MgO(100) (Fm-3m)/Li2S(111) (Fm-3m) stack by r2SCAN+rVV10 => separation work 0.449 J/m2, shortest interatomic distance across the interface 2.04 Å, interface dipole barrier -0.105 eV
ZrO2(100) (P4_2/nmc)/TeO3(11-20) (R-3c) stack, coincidence cell 2 by r2SCAN+rVV10 => separation work 1.86 J/m2, shortest interatomic distance across the interface 1.84 Å, interface dipole barrier -1.69 eV
CuAlSe2(110) (I-42d)/BeTe(110) (F-43m) stack by r2SCAN+rVV10 => separation work 1.16 J/m2, shortest interatomic distance across the interface 2.21 Å, interface dipole barrier 0.123 eV
F-43m AlAs(110) on R3m BaTiO3(11-20), fit 2 by r2SCAN+rVV10 => separation work 0.981 J/m2, shortest interatomic distance across the interface 1.74 Å, interface dipole barrier 0.431 eV
Al(100) (Fm-3m)/MgO(100) (Fm-3m) stack by r2SCAN+rVV10 (remark: this method failed a lab check: work of separation) => separation work 0.549 J/m2
Os(0001) (P6_3/mmc)/Cu(111) (Fm-3m) stack by r2SCAN+rVV10 => separation work 4.36 J/m2, shortest interatomic distance across the interface 2.46 Å, ΔΦ (film relative to the substrate) 0.384 eV
Fm-3m NaF(100) on P63mc GaN(10-10) by r2SCAN+rVV10 => separation work 0.692 J/m2, shortest interatomic distance across the interface 2.02 Å, interface dipole barrier -2.70 eV
KCl(100) (Fm-3m)/RbLaO2(0001) (R-3m) stack by r2SCAN+rVV10 => separation work 0.137 J/m2, shortest interatomic distance across the interface 3.36 Å, interface dipole barrier 0.00919 eV